Calculated properties

Crystal; System; Functional; Remark; Result
N2 on acac-precovered Rh(111) (1.9 acac/nm²); 1.57 nm² cell, acac: acetylacetonate; rev-vdW-DF2; -; "shortest bond from adsorbate N to surface Rh 1.92 Å; N-N bond length within the adsorbate 1.12 Å"
amorphous Ga-Zn oxide (Ga:Zn = 1:5); "O atom (bonded to 1 Ga and 3 Zn; 3.57 Å from the defect) at interstitial H (charge +1; as a hydroxyl; nearest metals Zn at 2.6 Å, Zn at 2.6 Å, Zn at 2.7 Å, Zn at 3.1 Å and Ga at 3.4 Å)"; r²SCAN; "not checked against measurements; a learned potential made the glass; includes a lasting rearrangement of the glass; without the cell's charged background, about 0.2 eV higher per unit of positive charge; with the core hole its sign may differ"; "initial-state O 1s binding-energy shift (relative to its element's mean in the defect-free film) 0.69 eV; initial-state O 1s binding-energy shift (relative to the same atom without the defect) 0.30 eV"
reaction CoCp(CO)* → Co(CO)* + (Cp)* on Co(0001); -; harmonic transition-state theory on rev-vdW-DF2; "this method missed its lab check on barriers; a ligand is bound by another atom than usual; the saddle has no imaginary mode on a rigid slab; the barrier may be far too high, as the path may not begin at the reactant's lowest pose"; log10 of the backward rate constant in s⁻¹ (300 °C, per site at unit coverages) 10.3
amorphous In-Ga-Zn oxide (In:Ga:Zn = 2:3:1); Ga atom (bonded to 5 O at 1.85 to 1.98 Å), defect-free, quenched sample 5; LAK on r2SCAN geometries; "such values missed their lab check; a learned potential made the glass; the sign means little, as η is near 1"; quadrupole coupling C_Q of ⁷¹Ga 12.7 MHz